First-principles data

We ran LAK on r2SCAN geometries on an In atom (bonded to 6 O; 3.09 Å from the defect) at interstitial H (charge +1; as a hydroxyl; nearest metals In at 2.6 Å, In at 2.6 Å, In at 2.6 Å, In at 2.8 Å and Zn at 2.8 Å) in amorphous In-Zn oxide (In:Zn = 5:1) (remark: such values missed their lab check, which had only other elements; a learned potential made the glass; includes a lasting rearrangement of the glass) and found that its indium-115 quadrupolar coupling C_Q is -150 MHz.